DFT results

1. K6CaHg4Se4 in P-43m: HSE06 calculated electronic band gap 2.67 eV
2. cubic Ru8Ti5Ge3 in Pm-3m: r2SCAN compression modulus 243 GPa